Calculated properties

Task: estimate the r²SCAN result for Nb in Im-3m.
Answer: lattice constant a 3.305 Å
Measurements on it find a = 3.299 Å (298 K).